Task: estimate the GGA-PBEsol result for Ga2BSb3 (Imm2).
Answer: volume 25 Å³/atom